When orthorhombic Sc3InCr2O12 [Amm2, #38] is calculated with PET-MAD-S 1.6 (machine-learned potential), the GH is 54.83 GPa, the Hill-averaged Young's modulus is 146.9 GPa, the ω_max(Γ) of the simulation cell is 972.1 1/cm, the enthalpy of mixing ΔH_mix from the I-42m end members In2CrO6 and Sc2CrO6 is 7.063 meV atom⁻¹, the Poisson's ratio from the Hill-averaged bulk and shear moduli is 0.340 and the vL (polycrystal) is 7.260 km/s.
We ran rVV10 on an ultrathin sheet of monoclinic InAt3 [C2/m, #12] (2 layers) and found that its electron effective mass is 0.77 m0.
When Ga replacing W (Ga_W) in orthorhombic NbW2MoS8 [Imm2, #44] (1 in 4) is calculated with r²SCAN+D3(BJ), the average DOS within approximately ±0.4 eV of the Fermi level is 0.459 states/eV per atom.
When the neutral Se vacancy (V_Se) in rhombohedral Pb2Sn2SeTe3 [R-3m, #166] (32-atom cell) is calculated with HSE06, the calculated HOMO-LUMO energy gap ΔEHL is 0.044 eV.
When a (11-20) surface slab of PtFeO2 (about 8 Å thick (on the ordered crystal's own axes), with Cr for the outermost Fe) is calculated with PBEsol, the mean nearest-neighbor separation is 1.910 Å, the thickness excluding van der Waals radii is 6.997 Å and the nearest-neighbour separation between a substitutional atom and the host film is 1.867 Å.
We ran PBEsol on trigonal Y3AuAl3Si2 [P31m, #157] and found that its average DOS within approximately ±0.4 eV of the Fermi level is 0.453 states/eV per atom.
We ran PBEsol on Fe3RuGa2 [P1] (remark: doubtful: it relaxed to a cell whose proportions differ from the given one's by over 8%) and found that its enthalpy of formation is -0.1 eV atom⁻¹.
When rhombohedral CsCrTe2 [R3m, #160] is calculated with PBEsol+U, the maximum atom-resolved spin moment is 3.692 μB.